{"compound": "hydroxylated monoclinic ZrO2(-111), with 4.5 bridging OH per nm²", "system": "surface Zr atom (bonded to 6 O, and to C of the adsorbate; 1.8 Å below the adsorbate-free surface's top heavy atom) beside intact adsorbed AlEt3, coverage 0.75 per nm²", "method": "r2SCAN ΔSCF on r2SCAN+rVV10 geometries", "remark": "its lab check passed, but had no case like this; a bond of the surface opens; less sure, as electrons probably drifted into a level that the hole pulls down; less sure for a transition metal in a compound", "core-level Zr 3d5/2 binding-energy shift (relative to the substrate's own line) [eV]": 0.02, "final-state (screening) part of the Zr 3d5/2 shift (relative to the substrate's own line) [eV]": -0.03}